First-principles data

r²SCAN gives an O atom (bonded to 2 Ga and 1 Zn; 3.39 Å from the defect) at interstitial H (charge -1; as H on metal; nearest metals Zn at 1.6 Å, In at 2.1 Å, Ga at 2.4 Å, Ga at 3.1 Å and Ga at 3.2 Å) in amorphous multicomponent oxide with In, Ga and Zn cations in a mole ratio of 1:3:2 (remark: such values missed their lab check; a learned potential made the glass; usually not the lowest form at this charge; includes a lasting rearrangement of the glass) a ¹⁷O quadrupole coupling C_Q (eQV_zz/h) of 5.78 MHz and an EFG asymmetry parameter η of 0.65. ωB97M-V/C-PCM//B3LYP-D4 predicts that the aqueous cleavage of the Si-N bond of SiCl(OH)2-NHSiH3 (a cluster model of nitride with leftover Cl) by water (associative mechanism, in pure water, 3 extra water molecules treated explicitly) (remark: this method missed its lab check; ωB97M-V's Si-N barriers are far below those from measured etch rates) has an activation free energy at 25 °C (largest rise from the reactants or any earlier minimum) of 60.5 kJ/mol and a common logarithm of the transition-state theory (TST) rate per bond per second in pure water at 25 °C of 2.2. DD-PBE0 on HSE06 geometries gives Cd on a lattice site in diamond cubic silicon (charge +1, spin 3/2, about Td symmetry, nucleus: Si with 3 Si at 2.33 Å and 1 Cd at 2.58 Å, 2.58 Å from the atom with the most spin, mean of 4 alike) a net spin within the atom's Voronoi cell of 0.263 electrons. r²SCAN gives Mg hopping between interstitial positions in tantalum disilicide (TaSi$_{2}$) (P6$_{2}$22, No. 180) a magnetic moment of Mg in the lowest-energy state of 0.0 μ_B, a relaxation volume in the lowest-energy state of 22.9 Å3, a minimum Mg-Si distance in the ground state of 2.31 angstrom and a minimum Mg-Ta distance in the ground state of 2.55 angstrom. r²SCAN gives an O atom (bonded to 1 In, 2 Ga and 1 Zn; 3.18 Å from the defect) at interstitial H (charge +1; as a hydroxyl; nearest metals In at 2.3 Å, Ga at 2.4 Å, In at 2.5 Å, Ga at 2.6 Å and Ga at 2.9 Å) in amorphous InGaZnO4 (remark: such values missed their lab check; a learned potential made the glass) a ¹⁷O quadrupole coupling C_Q (eQV_zz/h) of 3.75 MHz and an EFG asymmetry parameter η of 0.68. r²SCAN predicts that Ru diffusing by the vacancy mechanism in zirconium monocarbide (ZrC) (Fm$\bar{3}$m, No. 225) (occupying the Zr lattice site, associated with a missing Zr atom) (remark: not checked against measurements; a lower resting form isn't counted) has a solute–vacancy binding energy (positive = attractive) of 1.16 eV. r2SCAN+rVV10 gives monoclinic (P21/c) ZrO2 with Mg on 3.12% of the cation sites and W on 3.12% of the cation sites (stress-free, one quasi-random Zr30MgWO64 cell) (remark: not checked against measurements) a bulk modulus (Voigt–Reuss–Hill average) of 164 GPa and a G$_{VRH}$ of 90 GPa. RPBE on rescaled rev-vdW-DF2 geometries predicts that a substitutional Co impurity at a lattice site 2.1 Å beneath the (0001) surface of Ru (remark: the same calculation in rev-vdW-DF2 missed its lab check on pure metals; its moment differs between functionals, so its structure may too; reference state: a lower magnetic state may have been missed) has a segregation energy E$_{seg}$ with respect to the same type of site at a depth of 4.2 Å (negative if this site is favoured) of 0.04 eV. transition-state theory on r2SCAN+rVV10 gives the reaction C3H9OSi* + H2 → C3H10OSi + H* at a full inhibitor layer of (diethylamino)trimethylsilane (bound by SiMe3(NEt2) + H* → SiC3H9* + C4H11N; 2.7 per nm²) on amorphous Al2O3 with 7.2 OH per nm² (1.11 nm² cell, gas at 10 Pa) (remark: this method missed its lab check on layers' densities and losses; one patch of a glass that a learned potential made; the slab has a lower form) a log10 of the site-normalized net reaction rate in s⁻¹ at 150 °C, with competing channels neglected of -19.4, a log10 of the site-normalized net reaction rate in s⁻¹ at 250 °C, with competing channels neglected of -14.2, a log10 of the site-normalized net reaction rate in s⁻¹ at 350 °C, with competing channels neglected of -11.0 and a log10 of the site-normalized net reaction rate in s⁻¹ at 450 °C, with competing channels neglected of -9.0. RPBE predicts that Ag grain boundary diffusion along the Σ9 (221)[1$\bar{1}$0] symmetric tilt boundary in fcc Cu (remark: the same calculation in r2SCAN missed its lab check) has an E$_{seg}$ relative to the most stable bulk Cu site (negative = bound) of -0.19 eV. B2GP-PLYP-D3(BJ)//ωB97X-D3(BJ) gives gaseous ZrCl4(NH3) (name: amminetetrachlorozirconium) (remark: not checked against measurements) a vertical ionisation energy (VIE) of 11.08 eV, an IE_ad of 10.00 eV, an EA_vert of 0.64 eV, an adiabatic electron affinity (AEA) of 1.16 eV and a vertical detachment energy of the anion of 1.63 eV. ωB97M-V//ωB97X-D3(BJ) predicts that gaseous Cu(dmap) (name: (1-dimethylamino-2-propoxo)copper) has a Cu 4s character of the added electron's orbital in the geometry-optimised anion of 71 %, an O 2p character of the added electron's orbital in the geometry-optimised anion of 4 %, an excess-electron orbital weight outside the occupied free-atom shells (relaxed anion) of 17 % and an rms radius of the anion orbital holding the extra electron after geometry relaxation of 2.5 angstrom. RPBE predicts that F diffusion along the Σ3 (111)[1-10] symmetric tilt grain boundary in bcc Mo (remark: the same calculation in r2SCAN missed its lab check) has a diffusion activation energy along [1$\bar{1}$0], including any defect formation of 0.67 eV, a diffusion activation energy along [11$\bar{2}$], including any defect formation of 0.68 eV, a change in diffusion activation energy from bulk to boundary (direction of lowest activation energy) of -0.04 eV and an activation energy in the easiest direction minus the bulk value, plus the segregation energy of -2.11 eV. DLPNO-CCSD(T)/CBS//B3LYP-D4 plus ωB97M-V/SMD solvation predicts that HF-mediated Si–O bond scission in the SiO$_{2}$ model cluster Si(OH)$_{2}$F-OSiH$_{3}$ in water (no further explicit waters, etchant at 1 mol/L, associative path) (remark: this method missed its lab check) has an activation free energy at 25 °C (largest rise from the reactants or any earlier minimum) of 104.2 kJ/mol and a common logarithm of the transition-state theory (TST) rate per bond per second in 1 molar etchant at 25 °C of -5.5. B2GP-PLYP-D3(BJ)//ωB97X-D3(BJ) predicts that the gas-phase ion-pair formation e⁻ + cyclohexene → C6H9⁺ (SMILES [CH]1C=CCCC1) + H⁻ + e⁻ (remark: not checked against measurements) has a thermochemical reaction threshold ΔE(0 K) of 9.85 eV. transition-state theory on optB88-vdW//r2SCAN+rVV10 gives the reaction N-H* + Hf(MeCp)2Me2 → N-Hf(MeCp)Me2* + MeCpH (Hf(MeCp)2Me2 = dimethylbis(methylcyclopentadienyl)hafnium) on AlN(0001) with a mixed 3:1 NH$_{2}$:NH$_{3}$ termination, one group on every top Al atom (cell footprint 1.00 nm², gas pressure set to 10 Pa) (remark: r2SCAN+rVV10 missed its lab check on sticking probabilities; a higher saddle may lie on the way; a lower path may exist; crowded by its periodic images; the polar slab has an unscreened field; with estimated vibrations) a log10[k(250 °C)/s⁻¹] for the adsorbed precursor state reacting of -12.1. ωB97M-V/SMD//B3LYP-D4 predicts that the aqueous reaction of water with the SiBN model cluster Si(NH$_{2}$)$_{3}$-NHBH$_{2}$ that breaks the Si–N bond (associative mechanism, in pure water, 3 extra water molecules treated explicitly) (remark: this method missed its lab check; probably overstates the barrier, as another protonated group would leave first; ωB97M-V's Si-N barriers are far below those from measured etch rates) has a Δ‡G at 25 °C (greatest increase from the reactants or any preceding local minimum, counting those off the path) of 98.2 kJ/mol and a common logarithm of the transition-state theory (TST) rate per bond per second in pure water at 25 °C of -4.4. HSE predicts that niobium tin carbide MAX phase (r²SCAN geometry) has a Sharvin conductance per unit area through the (0001) plane of 0.455 ×10¹⁵ S/m², a Sharvin conductance per unit area through the (10$\bar{1}$0) plane of 0.704 ×10¹⁵ S/m², a Sharvin conductance per unit area through the (11$\bar{2}$0) plane of 0.691 ×10¹⁵ S/m² and a Sharvin conductance per unit area through the (10$\bar{1}$1) plane of 0.697 ×10¹⁵ S/m². LAK + Landauer transport gives N at the Σ9 (221)[1$\bar{1}$0] symmetric tilt grain boundary in fcc Ir (solute in interstitial positions, 4.51 per nm² of boundary area) (remark: the same calculation in r2SCAN missed its lab check on pure metals' clean boundaries; may not be converged) an excess specific resistance relative to the clean boundary of 0.098 fΩ m², a resistance-area product of 0.772 fΩ m², a mean reflection coefficient for electrons of 59.8 % and an area-normalized Landauer conductance of 0.7741 ×10¹⁵ S/m². PBEsol on r2SCAN+rVV10 geometries gives a slab model of the orthorhombic Pca21 Hf$_{0.5}$Zr$_{0.5}$O$_{2}$ (111) surface (free-standing, 5 cation layers) (+1.5% in-plane biaxial strain, no adsorbates, polar axis along [001], Hf and Zr on alternating planes) (remark: not checked against measurements; includes the effect of the field from its faces' net charge) a (E$_{slab}$ − N·E$_{bulk}$)/(2A), with E$_{bulk}$ at the same strain as the slab of 1.370 J/m2 and an excess energy over the strain-free bulk monoclinic polymorph (P21/c) of 473.6 meV per cation. PBE0-D3(BJ)//ωB97X-D3(BJ) predicts that gas-phase negative ion formation via e⁻ + Ti(O)H → TiH + O⁻ (remark: not checked against measurements) has a thermochemical reaction threshold ΔE(0 K) of 5.38 eV. scalar-relativistic LDA predicts that the Na + W system (two neutral atoms in free space) (lowest state found, head-on (180° c.m. scattering), c.m. energies) (remark: not checked against measurements; lacks spin-orbit coupling, which matters here) has a distance of closest approach r$_{0}$ at E = 1 eV of 1.993 angstrom, a distance of closest approach r$_{0}$ at E = 3 eV of 1.822 angstrom, a distance of closest approach r$_{0}$ at E = 10 eV of 1.539 angstrom, a distance of closest approach r$_{0}$ at E = 30 eV of 1.267 angstrom and a distance of closest approach r$_{0}$ at E = 100 eV of 0.980 angstrom. GGA-PBEsol gives In- and Nb-codoped o-ZrO$_{2}$ (Pca2₁), In at 12.5% and Nb at 12.5% of the cation sublattice (fully relaxed (zero stress), one Zr$_{24}$In$_{4}$Nb$_{4}$O$_{64}$ SQS realization, single ferroelectric domain, Voigt axes 1 ∥ long lattice vector and 3 ∥ P counted from fluorite) (remark: not checked against measurements) a piezoelectric coefficient d$_{33}$ of -2.7 pm/V, a piezoelectric coefficient d$_{31}$ of -7.1 pm/V, a piezoelectric coefficient d$_{32}$ of -2.4 pm/V, a piezoelectric coefficient d$_{15}$ of -5.4 pm/V, a piezoelectric coefficient d$_{24}$ of 10.2 pm/V and a clamped-film piezoelectric coefficient d33,f along c of -5.34 pm/V. HSE06 on r2SCAN+rVV10 geometries predicts that an isolated slab with 6 metal-atom layers built from bulk P21/c ZrO$_{2}$ in the (010) orientation (each face with 2 O exchanged for NH per 27 Å²) (remark: not checked against measurements) has a γ$_{surf}$ (mean of both faces, relative to the crystal and free NH3 and H2O at 0 K) of 2.52 J/m2, a formation energy relative to bulk monoclinic P21/c and gas-phase NH$_{3}$ and H$_{2}$O at 0 K of 701.2 meV per cation and an E(products) − E(reactants) per O replaced by NH when the bare slab reacts with NH$_{3}$ and liberates H$_{2}$O of 1.019 eV. r2SCAN on r2SCAN+rVV10 geometries predicts that an isolated slab with 6 metal-atom layers built from bulk P21/c HfO$_{2}$ in the (100) orientation (NH$_{3}$ adsorbed on both faces, 1 per 27 Å² on each) (remark: not checked against measurements; sensitive to the arrangement of H) has an absolute vacuum-level difference between the two surfaces of 0.00 eV. scalar-relativistic r2SCAN gives the Mo + La system (two neutral atoms in free space) (energetically most favorable electronic state identified) a HOMO level at 0.8 Å separation of -2.49 eV, a HOMO level at 0.9 Å separation of -2.53 eV, a HOMO level at 1 Å separation of -3.13 eV, a HOMO level at 1.1 Å separation of -3.89 eV, a HOMO level at 1.2 Å separation of -5.09 eV and a HOMO level at 1.3 Å separation of -4.74 eV. r2SCAN+rVV10 gives a rutile TiO$_{2}$ supercell (8 formula units) containing 1 interstitial H plus 1 Al substituting for Ti ((110) film with in-plane lattice fixed to IrO$_{2}$, most favorable arrangement found, P1 symmetry, a ≤ b in the ideal rutile frame) (remark: not checked against measurements) an a of 4.439 angstrom, a b of 4.517 angstrom, a c-axis lattice constant of 3.161 angstrom, a V/Z of 31.68 Å3 and a maximum absolute deviation of the lattice angles α, β, γ from 90° of 0.9 deg. r²SCAN gives an In atom (bonded to 6 O; 3.73 Å from the defect) at an O vacancy holding one H (charge -1; as H on metal; the missing O was bonded to 1 In and 2 Ga; nearest metals Ga at 1.9 Å, Ga at 2.0 Å, In at 2.2 Å, In at 3.1 Å and Ga at 3.2 Å) in amorphous In-Ga-O with In:Ga = 1:1 (remark: not checked against measurements; a learned potential made the glass; it may ionize in a larger cell; metals trap two of the electrons, and in HSE06 such forms are almost never as stable as charge +1; without the cell's charged background, about 0.2 eV higher per unit of positive charge; with the core hole its sign may differ) an initial-state indium 1s core-electron binding energy minus its mean value in the film without defects of 0.15 eV and an initial-state chemical shift of the In 1s XPS binding energy from the same atom's defect-free value of -0.11 eV. LC-ωPBE-D3(BJ)/SMD//B3LYP-D4 gives the aqueous-phase reaction of HF$_{2}$⁻ with Si(SiH$_{3}$)$_{2}$(OH)-SiH$_{3}$ (Si cluster model) that breaks the Si-Si bond (2 added explicit waters, c(etchant) = 1 mol/L, along the associative path) (remark: this method missed its lab check) a complexation free energy at 25 °C (reactant complex minus separated reactants) of 19.2 kJ/mol, a ΔG$_{TS1}$ vs. isolated reactants (Si–F bond making plus 2 H transfers, T = 25 °C) of 58.3 kJ/mol, a relative Gibbs energy of intermediate 1 (adduct, 25 °C, separated reactants = 0) of 37.2 kJ/mol, a Gibbs free energy of TS2 (Si–Si bond cleavage) relative to the separated reactants at 25 °C of 95.7 kJ/mol, a second-intermediate free energy referenced to the free reactants (bond broken, entering group bonded to the centre, 25 °C) of 88.1 kJ/mol and a G(product complex) − G(separated reactants) at 25 °C of -75.3 kJ/mol. PBE0-D3(BJ)//ωB97X-D3(BJ) predicts that the gas-phase dissociative electron attachment e⁻ + CF3Br → CF3⁻ + Br (remark: not checked against measurements) has a thermochemical reaction threshold ΔE(0 K) of 1.42 eV. LAK on r2SCAN geometries gives a Zn atom (bonded to 4 O; 3.99 Å from the defect) at an O vacancy holding one H (charge +1; as H on metal; the missing O was bonded to 4 Zn; nearest metals Zn at 1.9 Å, Zn at 2.0 Å, Zn at 2.0 Å, Zn at 2.8 Å and Zn at 3.1 Å) in amorphous In-Zn oxide (In:Zn = 1:5) (remark: such values missed their lab check; a learned potential made the glass) a ⁶⁷Zn C_Q of 24.9 MHz. scalar-relativistic r2SCAN predicts that the Li + B system (two neutral atoms in free space) (ΔE = E$_{pair}$ − ΣE_atom, lowest electronic state identified) (remark: not checked against measurements) has an interatomic potential at 0.6 Å of 35.33 eV, an interatomic potential at 0.7 Å of 22.77 eV, an interatomic potential at 0.8 Å of 15.61 eV, an interatomic potential at 0.9 Å of 11.03 eV, an interatomic potential at 1 Å of 7.771 eV and an interatomic potential at 1.1 Å of 5.306 eV.